Computed values

Q: What does HSE06 on r²SCAN geometries give for an O atom (neighbours Ga at 1.80 Å (which has 3 O), Zn at 1.89 Å (4 O), In at 2.05 Å (6 O); 2.61 Å from the defect) at an O vacancy (charge +1; the missing O was bonded to 2 In and 1 Ga; nearest metals Ga at 1.8 Å, In at 2.0 Å, In at 2.5 Å, Ga at 3.5 Å and In at 3.5 Å) in non-crystalline InGaZnO$_{4}$ formed by cooling at 270 kelvin per picosecond (remark: not checked against measurements; a learned potential made the glass; this form is never the stable one in HSE06)?
A: The isotropic component of the ¹⁷O hyperfine tensor is -59.0 MHz, the ¹⁷O hyperfine principal value (smallest in magnitude) is -45.4 MHz, the oxygen-17 principal hyperfine parameter A of intermediate magnitude is -46.5 MHz and the ¹⁷O hyperfine tensor eigenvalue of greatest magnitude is -85.2 MHz.